polar orthorhombic (Pca21) HfO2 with La on 6.25% of the cation sites and V on 6.25% of the cation sites, stress-free, one quasi-random Hf28La2V2O64 cell, single domain, axis 1 the long one and 3 along the polarization as counted from fluorite; r2SCAN+rVV10 (remark: not checked against measurements; uncertain, as one strain is very soft); piezoelectric strain constant d$_{31}$: -5.4 pm/V; piezoelectric strain constant d$_{32}$: -1.6 pm/V; piezoelectric strain constant d$_{15}$: 8.3 pm/V; piezoelectric strain constant d$_{24}$: 11.7 pm/V
polar orthorhombic (Pca21) Hf0.5Zr0.5O2 with La on 12.5% of the cation sites, Ti on 6.25% of the cation sites and compensating vacancies on 3.12% of the O sites, stress-free, one quasi-random Hf13Zr13La4Ti2O62 cell, single domain, axis 1 the long one and 3 along the polarization as counted from fluorite; HSE (remark: not checked against measurements); piezoelectric strain constant d$_{31}$: -1.7 pm/V; piezoelectric strain constant d$_{32}$: -0.9 pm/V; piezoelectric strain constant d$_{15}$: 1.4 pm/V; piezoelectric strain constant d$_{24}$: 10.8 pm/V